Calculated properties

the gas-phase ligand exchange MoOCl4 + Al(CH3)3 → MoO(CH3)Cl3 + Al(CH3)2Cl was studied in ωB97X-D3(BJ), where its transition-state entropy at 298 K and 1 bar (relative to the separated reactants, singlet path, step 1 of 2) equals -191.8 J/(mol K) and its zero-point contribution to the transition-state enthalpy (relative to the separated reactants, singlet path, step 1 of 2) equals 8.4 kJ/mol. the addition reaction MoOF$_{4}$ + BCl$_{3}$ → Mo(BCl$_{2}$O)ClF$_{4}$ in the gas phase was studied in ωB97X-D3(BJ), where its transition-state entropy at 298 K and 1 bar (relative to the separated reactants, singlet path, step 2 of 2) equals -172.6 J/(mol K) and its zero-point contribution to the transition-state enthalpy (relative to the separated reactants, singlet path, step 2 of 2) equals 3.2 kJ/mol.